When GeMnO3 (orthorhombic, Pbca) is measured, the ordered moment is 4.37 μB (for Mn, 1.1 K, Mn I site). We ran HSE06 on GeMnO3 (space group I4_1/a) (remark: the magnetic order is undecided) and found that its largest atomic moment is 4.37 μB, its magnetisation is 0.00 T and its lead of parallel spins over the best other order is -11 meV per magnetic atom.
When Co8O32OsS7 (space group P1) is calculated with r²SCAN+U (remark: the magnetic order is undecided), the largest atomic moment is 2.78 μB, the magnetisation is 0.13 T and the lead of parallel spins over the best other order is -58 meV per magnetic atom.
When intermetallic MnGa6 (space group P2_1/m) is calculated with r²SCAN, the largest atomic moment is 2.87 μB, the magnetisation is 0.00 T, the size of the spin polarisation at Fermi level is 0.00 % and the lead of parallel spins over the best other order is -70 meV per magnetic atom.
We ran r²SCAN+rVV10 on the cobalt sulfide CoS (space group F-43m) and found that its largest atomic moment is 2.11 μB, its magnetisation is 0.00 T and its lead of parallel spins over the best other order is -204 meV per magnetic atom.
When LiScRuTe (space group F-43m) is calculated with r²SCAN, the largest atomic moment is 1.15 μB, the magnetisation is 0.00 T, the size of the spin polarisation at Fermi level is 0.00 % and the lead of parallel spins over the best other order is -49.7 meV per magnetic atom.
When the cesium indium chromium fluoride Cs2InCrF6 (space group Fm-3m) is calculated with r²SCAN, the largest atomic moment is 2.42 μB, the magnetisation is 0.00 T and the lead of parallel spins over the best other order is -1 meV per magnetic atom.
We ran r²SCAN on La2Th6PaS10 (space group C2/m) and found that its largest atomic moment is 0.96 μB, its magnetisation is 0.00 T, its size of the spin polarisation at Fermi level is 0.00 % and its lead of parallel spins over the best other order is -19 meV per magnetic atom.
When Ce2ThCmO8 (space group P4/mmm) is calculated with r²SCAN, the largest atomic moment is 5.85 μB, the magnetisation is 0.00 T and the lead of parallel spins over the best other order is -6 meV per magnetic atom.
We ran r²SCAN on the cesium cobalt molybdenum nitride Cs4Co2Mo2N7 (space group P-1) and found that its largest atomic moment is 2.17 μB, its magnetisation is 0.00 T and its lead of parallel spins over the best other order is -144 meV per magnetic atom.
When TiNi2Rh (space group P4/mmm) is calculated with r²SCAN, the largest atomic moment is 0.42 μB, the magnetisation is 0.17 T, the size of the spin polarisation at Fermi level is 58 % and the lead of parallel spins over the best other order is 23 meV per magnetic atom.
We ran r²SCAN on intermetallic Mn9Al (space group P4/m) (remark: the magnetic order is undecided) and found that its largest atomic moment is 3.70 μB, its magnetisation is 0.29 T and its size of the spin polarisation at Fermi level is 22 %.
When Ag8Ru8O27 (space group P-4m2) is calculated with r²SCAN+U (remark: the magnetic order is undecided), the largest atomic moment is 1.54 μB, the magnetisation is 0.40 T, the size of the spin polarisation at Fermi level is 39 % and the lead of parallel spins over the best other order is 1 meV per magnetic atom.